* γ-TeO2 (1 0 0) [P2_12_12_1], t_film = 4.3 Å: SG4 (remark: doubtful: it includes the strain energy of another functional's geometry) surface energy 0.11 J/m²
* Sr3ZnIn (0 0 1) [Cmcm], t_film = 5.6 Å: GGA-PBEsol surface energy 0.54 J/m²
* ZrAuIn [P63/mmc], (11-20) surface, 7.2 Å film: HSE (remark: doubtful: it includes the strain energy of another functional's geometry) surface energy 1.40 J/m²
* HfZrN2O [I4mm], (100) surface, 4.0 Å film: MACE-MPA-0 (machine-learned potential) surface energy 1.07 J/m²
* MgSc3Ru2 (1 1 0) [P4/mmm], t_film = 4.5 Å: LDA (remark: doubtful: it includes the strain energy of another functional's geometry) surface energy 1.64 J/m²
* Ni3Ge2 (0001) [R-3m], t_film = 18.3 Å: WC (remark: doubtful: it includes the strain energy of another functional's geometry) surface energy 1.50 J/m²
* MgZr (0 0 1) [P4/nmm], t_film = 9.5 Å: HSE (remark: doubtful: it includes the strain energy of another functional's geometry) surface energy 0.92 J/m²
* Sr3Cu2In4 (1 1 0) [C2/m], t_film = 4.3 Å: PET-MAD-S 1.6 (machine-learned potential) surface energy 0.71 J/m²
* Mo3GeSi5 (1 1 0) [Imm2], t_film = 12.2 Å: HSE (remark: doubtful: it includes the strain energy of another functional's geometry) surface energy 2.70 J/m²
* tetragonal YC2 [I4/mmm], (001) surface, 12.3 Å film: MACE-MPA-0 (machine-learned potential) surface energy 1.48 J/m²
* SrPt2CuSi2 (10-10) [P-3m1], t_film = 14.4 Å: mBEEF (remark: doubtful: it includes the strain energy of another functional's geometry) surface energy 1.60 J/m²
* BaCd [Pm-3m], (110) surface, 14.7 Å film: HSE (remark: doubtful: it includes the strain energy of another functional's geometry) surface energy 0.41 J/m²
* TiTaO4 (0 1 0) [P2/c], t_film = 16.9 Å: r²SCAN+D3(BJ)-ATM (remark: doubtful: it includes the strain energy of another functional's geometry) surface energy 1.64 J/m²
* Be2Ru (10-10) [P6_3/mmc], t_film = 7.5 Å: PET-OMat-S (machine-learned potential) surface energy 2.83 J/m²
* LaZrTe3 (0 0 1) [C2/m], t_film = 9.4 Å: N12 (remark: doubtful: it includes the strain energy of another functional's geometry) surface energy 0.27 J/m²
* SrPd2Sb2 [P4/nmm], (100) surface, 6.9 Å film: HSE (remark: doubtful: it includes the strain energy of another functional's geometry) surface energy 0.77 J/m²
* YbPtGe [Pnma], (001) surface, 7.4 Å film: r²SCAN surface energy 1.49 J/m²
* Y2Pt2Sn [P4/mbm], (100) surface, 3.8 Å film: N12 (remark: doubtful: it includes the strain energy of another functional's geometry) surface energy 1.46 J/m²
* Sr2Ca (1 1 0) [I4/mmm], t_film = 8.7 Å: GGA-PBEsol surface energy 0.41 J/m²
* B19 WIr (0 0 1), t_film = 19.2 Å: GGA-PBEsol surface energy 2.86 J/m²
* Ti4AgZn (1 1 0) [P4/mmm], t_film = 8.3 Å: BEEF-vdW (remark: doubtful: it includes the strain energy of another functional's geometry) surface energy 1.94 J/m²
* RuAsTe (0 0 1) [P2_1/c], t_film = 5.9 Å: GGA-PBEsol surface energy 1.12 J/m²
* Sc6As5Se (0 1 0) [C2/m], t_film = 11.5 Å: GGA-PBEsol surface energy 1.60 J/m²
* In2Ga3AsSb4 [Imm2], (100) surface, 4.4 Å film: PET-OMAD-S (machine-learned potential) surface energy 0.42 J/m²
* CsScS2 (11-20) [P6_3/mmc], t_film = 3.8 Å: HSE surface energy 0.20 J/m²
* ZrMnGe2 (1 0 0) [P4/nmm], t_film = 11.2 Å: HSE (remark: doubtful: it includes the strain energy of another functional's geometry) surface energy 1.52 J/m²
* Zr2CrZn (1 1 0) [P4/mmm], t_film = 4.6 Å: r²SCAN+rVV10 (remark: doubtful: the reference from which the result counts may be unsound) surface energy 1.68 J/m²
* ScCoGe (10-10) [P-62m], t_film = 16.5 Å: MACE-MPA-0 (machine-learned potential) surface energy 1.82 J/m²
* PdCuGa [I4mm], (100) surface, 4.6 Å film: BEEF-vdW (remark: doubtful: it includes the strain energy of another functional's geometry) surface energy 1.22 J/m²
* Sr2BeP2 (1 0 0) [Cmc2_1], t_film = 3.9 Å: GGA-PBEsol surface energy 0.72 J/m²
* MgPtPdAl (1 1 0) [F-43m], t_film = 4.4 Å: r²SCAN+SOC (remark: doubtful: it includes the strain energy of another functional's geometry) surface energy 1.25 J/m²
* B2PSb (11-20) [R3m], t_film = 5.2 Å: HSE (remark: doubtful: it includes the strain energy of another functional's geometry) surface energy 1.35 J/m²